{"formula": "alpha-Al2O3", "sg": "R-3c", "case": "Sn on Al's site, charge -1", "xc": "r2SCAN", "remark": "such values missed their lab check, which had only other elements", "initial-state Al 2p core-level binding-energy shift relative to the perfect crystal, averaged over 3 atoms 2.9 Å from the defect center [eV]": -0.41, "initial-state shift in Al 2p core-electron binding energy (ΔCEBE) from its perfect-crystal value, for a single atom 3.0 Å from the defect center [eV]": -0.53, "initial-state Al 2p core-level binding-energy shift relative to the perfect crystal, averaged over 2 atoms 3.1 Å from the defect center [eV]": -0.40}